DFT results

Compound  System  Functional  Remark  Result
In₂O₃ in the amorphous state  O atom (bonded to 4 In; to 5 In without the defect; 2.97 Å from the defect) at an O vacancy (charge +2; the missing O was bonded to 3 In; nearest metals In at 2.1 Å, In at 2.5 Å, In at 3.3 Å, In at 3.4 Å and In at 3.5 Å)  LAK on r2SCAN geometries  such values missed their lab check; a learned potential made the glass; includes a lasting rearrangement of the glass  quadrupole coupling C_Q of ¹⁷O 2.00 MHz
amorphous In-Ga-Zn oxide (In:Ga:Zn = 1:3:2)  O atom (bonded to 2 In and 2 Ga at 1.91 to 2.55 Å), defect-free, quenched sample 3  r²SCAN  such values missed their lab check; a learned potential made the glass  quadrupole coupling C_Q of ¹⁷O 3.89 MHz; field-gradient asymmetry η 0.73
amorphous phase of In-Ga-Zn-O with 1:3:6 cation stoichiometry  O atom (bonded to 1 In, 1 Ga and 1 Zn; 2.72 Å from the defect) at an O vacancy holding two H (charge 0; as two H on metals; the missing O was bonded to 1 In, 1 Ga and 1 Zn; nearest metals Ga at 2.2 Å, Zn at 2.2 Å, In at 2.3 Å, Zn at 3.3 Å and Zn at 3.5 Å)  LAK on r2SCAN geometries  such values missed their lab check; a learned potential made the glass  quadrupole coupling C_Q of ¹⁷O 3.78 MHz
Ga₂O₃ in the amorphous state  O atom (bonded to 3 Ga; 2.19 Å from the defect) at an O vacancy holding one H (charge -1; as H on metal; the missing O was bonded to 3 Ga; nearest metals Ga at 1.1 Å, Ga at 1.6 Å, Ga at 2.5 Å, Ga at 3.1 Å and Ga at 3.4 Å)  r²SCAN  such values missed their lab check; a learned potential made the glass; metals trap two of the electrons, and in HSE06 such forms are almost never as stable as charge +1  quadrupole coupling C_Q of ¹⁷O 6.69 MHz; field-gradient asymmetry η 0.61
amorphous phase of In-Ga-Zn-O with 5:1:6 cation stoichiometry  O atom (bonded to 1 In and 2 Zn at 1.90 to 2.22 Å), sample 4, generated by quenching, no defect introduced  r²SCAN  such values missed their lab check; a learned potential made the glass  quadrupole coupling C_Q of ¹⁷O -3.28 MHz; field-gradient asymmetry η 0.61
amorphous In-Ga-Zn oxide (In:Ga:Zn = 10:1:1)  O atom (bonded to 4 In; 1.57 Å from the defect) at interstitial H (charge -1; as a hydroxyl; nearest metals In at 2.6 Å, In at 2.7 Å, In at 2.7 Å, In at 2.8 Å and In at 2.9 Å)  r²SCAN  such values missed their lab check; a learned potential made the glass; it may ionize in a larger cell; metals trap two of the electrons, and in HSE06 such forms are almost never as stable as charge +1  quadrupole coupling C_Q of ¹⁷O -2.72 MHz; field-gradient asymmetry η 0.43
InGaZnO₄ in the amorphous state  O atom (bonded to 1 In, 1 Ga and 1 Zn; 3.08 Å from the defect) at an O vacancy holding one H (charge -1; as H on metal; the missing O was bonded to 1 In and 3 Zn; nearest metals Zn at 1.7 Å, Zn at 1.9 Å, Zn at 2.6 Å, In at 3.1 Å and Ga at 3.3 Å)  LAK on r2SCAN geometries  such values missed their lab check; a learned potential made the glass; metals trap two of the electrons, and in HSE06 such forms are almost never as stable as charge +1  quadrupole coupling C_Q of ¹⁷O 4.51 MHz
amorphous In-Ga-Zn oxide (In:Ga:Zn = 3:1:2)  O atom (bonded to 1 In and 3 Zn; 3.23 Å from the defect) at an O vacancy (charge 0; the missing O was bonded to 3 In and 1 Zn; nearest metals Zn at 1.6 Å, In at 1.9 Å, In at 2.5 Å, In at 2.9 Å and In at 3.1 Å)  r²SCAN  such values missed their lab check; a learned potential made the glass; it may ionize in a larger cell  quadrupole coupling C_Q of ¹⁷O 1.91 MHz; field-gradient asymmetry η 0.86
amorphous phase of In-Ga-Zn-O with 2:1:1 cation stoichiometry  O atom (bonded to 2 Ga and 2 Zn; 2.82 Å from the defect) at an O vacancy holding one H (charge -1; as H on metal; the missing O was bonded to 1 Ga and 2 Zn; nearest metals Zn at 1.6 Å, Ga at 1.6 Å, Zn at 2.2 Å, Zn at 2.6 Å and In at 3.3 Å)  HSE06 on r2SCAN geometries  such values missed their lab check; a learned potential made the glass; the structure isn't a minimum in HSE06; it may ionize in a larger cell; metals trap two of the electrons, and in HSE06 such forms are almost never as stable as charge +1  quadrupole coupling C_Q of ¹⁷O 2.10 MHz
amorphous Ga-Zn mixed oxide with a molar Ga-to-Zn ratio of 5:1  O atom (bonded to 3 Ga; 3.44 Å from the defect) at interstitial H (charge -1; as a hydroxyl; nearest metals Ga at 2.4 Å, Ga at 2.6 Å, Ga at 2.6 Å, Ga at 2.8 Å and Zn at 2.8 Å)  LAK on r2SCAN geometries  such values missed their lab check; a learned potential made the glass; it may ionize in a larger cell; metals trap two of the electrons, and in HSE06 such forms are almost never as stable as charge +1; includes a lasting rearrangement of the glass  quadrupole coupling C_Q of ¹⁷O 5.57 MHz
amorphous In-Ga-Zn oxide (In:Ga:Zn = 3:2:1)  O atom (bonded to 2 In and 1 Ga; 2.47 Å from the defect) at interstitial H (charge -1; as H on metal; nearest metals In at 1.9 Å, In at 2.0 Å, Ga at 2.8 Å, Ga at 3.0 Å and In at 3.5 Å)  HSE06 on r2SCAN geometries  such values missed their lab check; a learned potential made the glass; the structure isn't a minimum in HSE06; usually not the lowest form at this charge  quadrupole coupling C_Q of ¹⁷O 5.46 MHz
amorphous In-Ga oxide (In:Ga = 1:5)  O atom (bonded to 3 Ga; 3.81 Å from the defect) at an O vacancy holding two H (charge +2; as one H on metal and a hydroxyl; the missing O was bonded to 1 In and 3 Ga; nearest metals Ga at 1.9 Å, Ga at 2.2 Å, Ga at 2.3 Å, In at 2.5 Å and Ga at 3.6 Å)  r²SCAN  such values missed their lab check; a learned potential made the glass  quadrupole coupling C_Q of ¹⁷O 5.26 MHz; field-gradient asymmetry η 0.22
amorphous In-Zn mixed oxide with a molar In-to-Zn ratio of 1:1  O atom (bonded to 1 In and 2 Zn; 3.92 Å from the defect) at interstitial H (charge +1; as a hydroxyl; nearest metals In at 2.5 Å, In at 2.7 Å, In at 2.7 Å, Zn at 2.8 Å and Zn at 2.9 Å)  r²SCAN  such values missed their lab check; a learned potential made the glass; includes a lasting rearrangement of the glass  quadrupole coupling C_Q of ¹⁷O 4.30 MHz; field-gradient asymmetry η 0.14
amorphous In-Ga-Zn oxide (In:Ga:Zn = 4:1:1)  O atom (bonded to 3 In and 1 Ga; to 2 In and 1 Ga without the defect; 3.05 Å from the defect) at an O vacancy holding one H (charge -1; as H on metal; the missing O was bonded to 4 In; nearest metals In at 1.8 Å, In at 2.0 Å, In at 2.6 Å, In at 2.8 Å and In at 3.4 Å)  LAK on r2SCAN geometries  such values missed their lab check; a learned potential made the glass; it may ionize in a larger cell; metals trap two of the electrons, and in HSE06 such forms are almost never as stable as charge +1  quadrupole coupling C_Q of ¹⁷O 2.92 MHz
amorphous Ga-Zn mixed oxide with a molar Ga-to-Zn ratio of 1:2  O atom (bonded to 2 Ga and 1 Zn; 2.38 Å from the defect) at an O vacancy (charge +2; the missing O was bonded to 4 Zn; nearest metals Zn at 2.2 Å, Zn at 2.6 Å, Zn at 3.0 Å, Ga at 3.1 Å and Zn at 3.2 Å)  r²SCAN  such values missed their lab check; a learned potential made the glass  quadrupole coupling C_Q of ¹⁷O 4.16 MHz; field-gradient asymmetry η 0.51
amorphous In-Ga mixed oxide with a molar In-to-Ga ratio of 2:1  O atom (bonded to 3 In and 1 Ga; 3.11 Å from the defect) at an O vacancy holding two H (charge 0; as two H on metals; the missing O was bonded to 4 In; nearest metals In at 2.1 Å, In at 2.2 Å, In at 2.6 Å, In at 2.6 Å and In at 3.5 Å)  HSE06 on r2SCAN geometries  such values missed their lab check; a learned potential made the glass; the sign means little, as η is near 1  quadrupole coupling C_Q of ¹⁷O -2.57 MHz
amorphous phase of In-Ga-Zn-O with 1:2:1 cation stoichiometry  O atom (bonded to 1 Ga and 3 Zn; 2.78 Å from the defect) at interstitial H (charge -1; as H on metal; nearest metals Zn at 1.7 Å, In at 2.0 Å, In at 2.6 Å, Zn at 3.0 Å and Ga at 3.1 Å)  LAK on r2SCAN geometries  such values missed their lab check; a learned potential made the glass; usually not the lowest form at this charge; the sign means little, as η is near 1  quadrupole coupling C_Q of ¹⁷O 1.79 MHz
amorphous phase of In-Ga-Zn-O with 1:1:2 cation stoichiometry  O atom (bonded to 2 In and 1 Ga; 3.49 Å from the defect) at interstitial H (charge -1; as H on metal; nearest metals Zn at 1.5 Å, In at 2.0 Å, In at 3.3 Å, Zn at 3.6 Å and In at 3.7 Å)  HSE06 on r2SCAN geometries  such values missed their lab check; a learned potential made the glass; usually not the lowest form at this charge; includes a lasting rearrangement of the glass  quadrupole coupling C_Q of ¹⁷O 5.57 MHz
amorphous In-Ga oxide (In:Ga = 1:1)  O atom (bonded to 2 In and 1 Ga; 2.93 Å from the defect) at an O vacancy holding two H (charge 0; as two H on metals; the missing O was bonded to 1 In and 2 Ga; nearest metals Ga at 1.9 Å, Ga at 2.0 Å, In at 2.2 Å, In at 3.5 Å and Ga at 3.7 Å)  HSE06 on r2SCAN geometries  such values missed their lab check; a learned potential made the glass  quadrupole coupling C_Q of ¹⁷O 5.46 MHz
amorphous phase of In-Ga-Zn-O with 2:2:1 cation stoichiometry  O atom (bonded to 2 In and 1 Ga; 3.62 Å from the defect) at interstitial H (charge -1; as a hydroxyl; nearest metals Zn at 2.4 Å, Ga at 2.5 Å, In at 2.5 Å, In at 3.0 Å and Ga at 3.2 Å)  HSE06 on r2SCAN geometries  such values missed their lab check; a learned potential made the glass; it may ionize in a larger cell; metals trap two of the electrons, and in HSE06 such forms are almost never as stable as charge +1  quadrupole coupling C_Q of ¹⁷O 3.68 MHz
amorphous In-Ga oxide (In:Ga = 1:2)  O atom (bonded to 1 In and 2 Ga; 3.06 Å from the defect) at an O vacancy (charge +2; the missing O was bonded to 1 In and 2 Ga; nearest metals Ga at 2.1 Å, In at 2.1 Å, Ga at 2.2 Å, Ga at 2.6 Å and Ga at 3.4 Å)  LAK on r2SCAN geometries  such values missed their lab check; a learned potential made the glass; includes a lasting rearrangement of the glass  quadrupole coupling C_Q of ¹⁷O 4.65 MHz
amorphous In-Zn mixed oxide with a molar In-to-Zn ratio of 1:3  O atom (bonded to 4 Zn; 3.89 Å from the defect) at an O vacancy (charge 0; the missing O was bonded to 2 In and 2 Zn; nearest metals In at 1.7 Å, Zn at 2.3 Å, In at 2.5 Å, Zn at 2.6 Å and Zn at 3.1 Å)  HSE06 on r2SCAN geometries  such values missed their lab check; a learned potential made the glass; it may ionize in a larger cell; includes a lasting rearrangement of the glass; the sign means little, as η is near 1  quadrupole coupling C_Q of ¹⁷O 2.04 MHz
amorphous phase of In-Ga-Zn-O with 4:2:3 cation stoichiometry  O atom (bonded to 2 In and 2 Zn; 3.25 Å from the defect) at interstitial H (charge +1; as a hydroxyl; nearest metals Zn at 2.4 Å, In at 2.5 Å, Zn at 2.5 Å, In at 2.6 Å and In at 2.6 Å)  HSE06 on r2SCAN geometries  such values missed their lab check; a learned potential made the glass  quadrupole coupling C_Q of ¹⁷O 3.00 MHz
amorphous phase of In-Ga-Zn-O with 2:1:3 cation stoichiometry  O atom (bonded to 3 In; to 4 In without the defect; 3.48 Å from the defect) at interstitial H (charge +1; as a hydroxyl; nearest metals Zn at 2.4 Å, Zn at 2.4 Å, In at 2.7 Å, In at 2.8 Å and In at 2.8 Å)  HSE06 on r2SCAN geometries  such values missed their lab check; a learned potential made the glass  quadrupole coupling C_Q of ¹⁷O 4.40 MHz
amorphous phase of In-Ga-Zn-O with 3:1:1 cation stoichiometry  O atom (bonded to 2 In and 1 Zn at 1.96 to 2.23 Å), sample 3, generated by quenching, no defect introduced  LAK on r2SCAN geometries  such values missed their lab check; a learned potential made the glass; the sign means little, as η is near 1  quadrupole coupling C_Q of ¹⁷O 4.69 MHz
amorphous phase of In-Ga-Zn-O with 2:1:2 cation stoichiometry  O atom (bonded to 2 In and 1 Zn; 2.48 Å from the defect) at interstitial H (charge -1; as H on metal; nearest metals In at 1.8 Å, Zn at 1.8 Å, In at 3.0 Å, Zn at 3.1 Å and Zn at 3.2 Å)  LAK on r2SCAN geometries  such values missed their lab check; a learned potential made the glass; usually not the lowest form at this charge  quadrupole coupling C_Q of ¹⁷O 5.36 MHz